Computed values

compound, system, method, remark, "energy change from the stoichiometric interface (relative to F2 at 0 K, uncorrected) [eV per F added]"
wurtzite Al0.67Sc0.33N(0001) thin-film capacitor with its top and bottom Al(111) electrodes shorted together, "8 cation planes thick, ordered alloy with zigzag chains of the rarer cation, fcc Al strained to fit the film, abrupt single-domain model, with 1/3 F added for each outermost cation at its top interface, polarized toward the top interface", PBEsol on r2SCAN+rVV10 geometries, not checked against measurements; an electrode reconstructed; an electrode reconstructed in the reference capacitor; includes any change in the interface's reconstruction, -3.91